When Ca2Ni3PdGe2P2 in C2, monoclinic is calculated with LDA (remark: doubtful: it includes the strain energy of another functional's geometry), the enthalpy of formation is -0.79 eV per atom. When Zn5CuSiO8 in Immm is calculated with TM (remark: doubtful: it includes the strain energy of another functional's geometry), the enthalpy of formation is -1.55 eV per atom. We ran HSE06 on Pb4CdSe3Te2 in R-3m and found that its enthalpy of formation is -0.53 eV per atom. When Li2MgGeTe4 in I-4, tetragonal is calculated with r2SCAN, the enthalpy of formation is -0.74 eV per atom. We ran r2SCAN+D3(BJ) on C26H16Se2 in P2/c and found that its enthalpy of formation is 0.01 eV per atom. When W3CoNi4 intermetallic in P4/mmm, tetragonal is calculated with OFR2 (remark: doubtful: it includes the strain energy of another functional's geometry), the enthalpy of formation is 0.08 eV per atom. We ran RPA@r2SCAN on HgInPS in R3m and found that its enthalpy of formation is -0.32 eV per atom. When TiTaWCo intermetallic in F-43m, cubic is calculated with MACE-MPA-0 (machine-learned potential), the enthalpy of formation is -0.13 eV per atom. We ran BLYP on HfFeHg4 intermetallic in F-43m, cubic (remark: doubtful: it includes the strain energy of another functional's geometry) and found that its enthalpy of formation is 1.02 eV per atom. When tungsten molybdenum chromium carbide (WMoCr2C2) in Pm, monoclinic is calculated with SevenNet-l3i5 (machine-learned potential), the enthalpy of formation is -0.11 eV per atom. When C16H8Te3 in P212121 is calculated with r2SCAN+D3(BJ), the enthalpy of formation is 0.17 eV per atom. We ran r2SCAN on RuPdGe2Si2 in R-3m, rhombohedral and found that its enthalpy of formation is -0.12 eV per atom. We ran vdW-DF on Nb2Rh3 intermetallic in Immm, orthorhombic (remark: doubtful: it includes the strain energy of another functional's geometry) and found that its enthalpy of formation is -0.37 eV per atom. We ran PBEsol on Cs2CdClI3 in Immm, orthorhombic and found that its enthalpy of formation is -1.40 eV per atom. We ran PBEsol on Ti6ZnBi2 intermetallic in P-62m, hexagonal and found that its enthalpy of formation is -0.20 eV per atom. We ran TM on Hg2Zn3Se3Te2 in Cm, monoclinic (remark: doubtful: it includes the strain energy of another functional's geometry) and found that its enthalpy of formation is -0.31 eV per atom. When Ti5Ta4Co intermetallic in P4/mmm, tetragonal is calculated with MACE-MPA-0 (machine-learned potential), the enthalpy of formation is -0.01 eV per atom. When K2VFCl4 in P4/mmm, tetragonal is calculated with OFR2 (remark: doubtful: it includes the strain energy of another functional's geometry), the enthalpy of formation is -2.06 eV per atom. We ran LDA on nickel silicide (NiSi2) in Pnnm, orthorhombic and found that its enthalpy of formation is -0.32 eV per atom. Experimentally, NiSi2 (Fm-3m) has a formation enthalpy of -94.5 kJ/mol, or -0.326 eV/atom (298 K). When GaBSb2 in R3m, rhombohedral is calculated with PBEsol, the enthalpy of formation is 0.29 eV per atom. When rubidium copper bismuth phosphide (Rb5CuBiP) in R3m, rhombohedral is calculated with PBEsol, the enthalpy of formation is -0.24 eV per atom. When Sc6PtTe2 in P-62m is calculated with PBEsol, the enthalpy of formation is -0.92 eV per atom. When V2Pb intermetallic in I4/mmm, tetragonal is calculated with RPA@r2SCAN, the enthalpy of formation is 0.15 eV per atom. We ran optB88-vdW on AgCu2AsSe4 in P-42m, tetragonal and found that its enthalpy of formation is 0.08 eV per atom.